zinc phosphide (ZnP2) (space group R3m) by BEEF-vdW => density of electronic states g(E) within roughly 0.2 eV on either side of the Fermi level 0.348 states/eV per atom, mean carrier speed at the Fermi energy 8.796 10⁵ m/s
wurtzite MgS (space group P63mc) by optB86b-vdW => ΔE_f -1.59 eV per atom [measured: MgS (rock-salt, Fm-3m): formation enthalpy -351 kJ/mol, or -1.82 eV/atom (298 K)]
Rb2MgBr2Cl2 (space group I4/mmm) by PET-MAD-S 1.6 (machine-learned potential) => elastic tensor component C44 6.89 GPa, ν_H 0.274, speed of sound (longitudinal, polycrystalline) 3.336 km/s, polycrystalline shear wave velocity 1.861 km/s, θ_D from the mean sound velocity 196.8 K
Ta-Mo compound Ta2Mo5 (space group R-3m), (10-10) plane strained biaxially by -1% by EAM (force field) => energy relative to the unstrained structure 4.060 meV per atom, mean biaxial stress (tension positive) -4.040 GPa
Rh-Pd compound RhPd (space group I4_1/amd), [001] axis strained uniaxially by +3% by DFT (r2SCAN) => volume per atom 14.5 Å³ per atom
Ti2Cu6B (space group Fm-3m) by PET-OMat-S (machine-learned potential) => ΔE_f 0.11 eV per atom
C14H10N4O4 (space group P-1), [100] axis strained uniaxially by -1.6% by HSE06+D3(BJ) (remark: doubtful) => electron band mass 4.07 m_e
lithium zirconium titanium germanide (LiZr4TiGe4) (space group P4/m) by DFT (r2SCAN) => volume per atom 18.4 Å³ per atom
ordered MnSe0.75S0.25 (space group P-43m) by GAM (remark: not the ground state) => total magnetic moment per atom 2.50 Bohr magnetons per atom
Cr-Co compound Cr8Co (space group I4/mmm), [100] axis strained uniaxially by +2.4% by DFT (r2SCAN) (remark: doubtful) => total magnetic moment per atom 0.37 Bohr magnetons per atom
ZrNbGaC (space group P-6m2), P-6m2 order with 33% unlike pairs by r2SCAN+rVV10 => density of electronic states g(E) within roughly 0.4 eV on either side of the Fermi level 0.329 states/eV per atom
ordered TiSi0.75Ge0.25 (space group P2/m), [100] axis strained uniaxially by +1.5% by DFT (r2SCAN) => maximum distance from Ge to its first-shell neighbors 3.010 Å, average strain perpendicular to the loading direction -0.365 %
Hf-Ta-Ag compound Hf5TaAg2 (space group P-4m2), uniaxially strained by +2.4% along [001], zero transverse strain by r2SCAN+SOC => calculated VBM–CBM gap 0.00 eV
PbSn2HgSe4 (space group Cmmm) by PET-MAD-S 1.6 (machine-learned potential) (remark: without LO-TO splitting) => highest optical phonon frequency at Γ 146 cm^-1
gold chloride (AuCl3) (space group P2_1/c), under +4.5% shear between [001] and [010] by HSE06+D3(BJ) => calculated smallest direct gap 2.499 eV, median energy of optical transitions 5.992 eV
Li3Ag2Cu (space group Amm2), -3% biaxial strain in the (001) plane, other dimensions held by MACE-MPA-0 (machine-learned potential) => energy relative to the unstrained structure 9.226 meV per atom, mean biaxial stress (tension positive) -3.400 GPa
CH8N4O4S (space group P-1), 2 GPa by PET-OMat-S+D3(BJ) (machine-learned potential) => volume per atom 8.0 Å³ per atom
In2Ga2AsSb3 (space group P4mm) by DFT (PBEsol) => optical reflectivity at a wavelength of 589 nm 80.79 %, refractive index n (λ = 589 nm) 2.138, k (589 nm) 5.888, refractive index n (λ = 193 nm) 0.647, k (193 nm) 2.184
bct In by DFT (LDA) => density of electronic states g(E) within roughly 0.2 eV on either side of the Fermi level 0.414 states/eV per atom, mean carrier speed at the Fermi energy 15.70 10⁵ m/s
Hf3GeO8 (space group I-42m) by DFT (PBEsol) => arithmetic mean of the Voigt and Reuss shear moduli 57.42 GPa, VRH-averaged elastic modulus E 158.7 GPa, elastic tensor component C11 399.1 GPa, elastic tensor component C12 201.8 GPa, elastic tensor component C13 121.4 GPa
ordered Cs0.5Rb1.5PBr5 (space group Pmm2), constrained to the CsRb3P2Cl10 lattice by DFT (PBEsol) => θ_D from the mean sound velocity 170.5 K
ZrSi3C4 (space group Amm2), constrained to the TiSi3C4 lattice by sX-LDA => calculated smallest direct gap 2.143 eV
silver lithium indium telluride (AgLiIn2Te4) (space group C2) by DFT (PBEsol) => a-axis lattice constant 9.075 Å, cell length b 12.63 Å, unit-cell parameter c 6.418 Å, D_calc 5.454 g/cm3, average nearest-neighbor distance ⟨d_NN⟩ 2.745 Å
gold manganese sulfide (AuMnS2) (space group P2/c) by PET-OMat-S (machine-learned potential) => arithmetic mean of the Voigt and Reuss shear moduli 31.96 GPa, VRH-averaged elastic modulus E 84.43 GPa, ν_H 0.321, speed of sound (longitudinal, polycrystalline) 4.028 km/s, polycrystalline shear wave velocity 2.069 km/s, θ_D from the mean sound velocity 265.4 K